Calculated properties

Ir4Zn5 [I4/mmm], (110) surface, 5.6 Å film by HSEsol (remark: doubtful: it includes the strain energy of another functional's geometry) => surface energy 2.7 J/m2
rhombohedral Li₃CuCl₄ [R3m], (11-20) slab, 7.6-Å-thick slab by r2SCAN+D3(BJ) => surface energy 0.3 J/m2
hexagonal ZrFeSb [P6₃mc], (11-20) slab, 10.8-Å-thick slab by r2SCAN+rVV10 => surface energy 1.6 J/m2
tetragonal Ti₂TaSb [P4/mmm], (110) slab, 4.9-Å-thick slab by SevenNet-0 (machine-learned potential) => surface energy 1.1 J/m2
rhombohedral V₂Pd₂C [R-3m], (10-11) slab, 7.3-Å-thick slab by PET-MAD-S 1.6 (machine-learned potential) => surface energy 2.1 J/m2
orthorhombic Cu₂O [Cmcm], (100) slab, 11.0-Å-thick slab by HSE12s (remark: doubtful: it includes the strain energy of another functional's geometry) => surface energy 0.5 J/m2
tetragonal MgSnP [P4/nmm], (100) slab, 4.4-Å-thick slab by HSE06 (remark: doubtful: it includes the strain energy of another functional's geometry) => surface energy 0.5 J/m2
tetragonal Ag₂CuInS₄ [I-4], (100) slab, 8.4-Å-thick slab by HSE06 (remark: doubtful: it includes the strain energy of another functional's geometry) => surface energy 0.1 J/m2
Ag3Te [P63/mmc], (11-20) surface, 9.2 Å film by HSE06 (remark: doubtful: it includes the strain energy of another functional's geometry) => surface energy 0.3 J/m2
Hf4SbAs2P [P-6m2], (11-20) surface, 7.5 Å film by PBEsol => surface energy 1.6 J/m2
orthorhombic ZnTa₂O₆ [Imm2], (100) slab, 11.3-Å-thick slab by HISS (remark: doubtful: it includes the strain energy of another functional's geometry) => surface energy 1.1 J/m2
trigonal Sc₂CuGa₃ [P3m1], (11-20) slab, 10.5-Å-thick slab by HISS (remark: doubtful: it includes the strain energy of another functional's geometry) => surface energy 1.6 J/m2
hexagonal CrRu₃ [P6₃/mmc], (0001) slab, 4.2-Å-thick slab by PBEsol => surface energy 2.7 J/m2
MgAg2In [Fm-3m], (110) surface, 7.0 Å film by r2SCAN => surface energy 0.8 J/m2
rhombohedral Al₂AsSb [R-3m], (010) slab, 9.5-Å-thick slab by r2SCAN => surface energy 0.7 J/m2
trigonal CoAuCuSn₃ [P-3m1], (10-10) slab, 10.6-Å-thick slab by HSE06 (remark: doubtful: it includes the strain energy of another functional's geometry) => surface energy 1.0 J/m2
orthorhombic Mg₈Ag₂In [Imm2], (010) slab, 21.3-Å-thick slab by MACE-MPA-0 (machine-learned potential) => surface energy 0.7 J/m2
rhombohedral TiMo₄ [R-3m], (0001) slab, 13.6-Å-thick slab by EAM (force field) => surface energy 2.8 J/m2
tetragonal CoPtNi₂Al₄ [P4mm], (110) slab, 6.1-Å-thick slab by PBEsol => surface energy 1.8 J/m2
monoclinic Ag₅Zn₂Ga₄ [C2/m], (110) slab, 9.0-Å-thick slab by PBEsol => surface energy 0.8 J/m2
RuIr2Co [P4/mmm], (110) surface, 5.7 Å film by MACE-MPA-0 (machine-learned potential) => surface energy 2.8 J/m2
monoclinic BiTeS [C2/m], (110) slab, 12.3-Å-thick slab by PBEsol => surface energy 0.3 J/m2
tetragonal Ni₂CuIn [I-4m2], (100) slab, 9.3-Å-thick slab by PBEsol => surface energy 1.7 J/m2
hexagonal TaZn₃ [P6₃/mmc], (0001) slab, 11.1-Å-thick slab by PBEsol => surface energy 2.0 J/m2
ScCr2Te4 [C2/m], (001) surface, 12.2 Å film by MACE-MPA-0 (machine-learned potential) => surface energy 0.7 J/m2
AuSn5P4 [I4/mmm], (110) surface, 11.1 Å film by PET-OMat-S (machine-learned potential) => surface energy 0.2 J/m2
tetragonal SrRu₂GeAs [I4mm], (100) slab, 8.5-Å-thick slab by MS-PBEl (remark: doubtful: it includes the strain energy of another functional's geometry) => surface energy 1.6 J/m2
orthorhombic PtAu₄Ag [Cmc2₁], (010) slab, 7.4-Å-thick slab by HSE06 (remark: doubtful: it includes the strain energy of another functional's geometry) => surface energy 1.0 J/m2
trigonal ScAg₂InO₄ [P-3m1], (10-10) slab, 11.2-Å-thick slab by r2SCAN => surface energy 0.8 J/m2
monoclinic PtPdTeSe₃ [Pc], (010) slab, 6.0-Å-thick slab by PBEsol => surface energy 0.6 J/m2
tetragonal VRu₄Ge₃ [I4/mmm], (100) slab, 10.6-Å-thick slab by PET-OMat-S (machine-learned potential) => surface energy 1.3 J/m2
hexagonal BaFe₂H₆ [P6/mmm], (10-11) slab, 9.2-Å-thick slab by PET-OMat-S (machine-learned potential) => surface energy 0.6 J/m2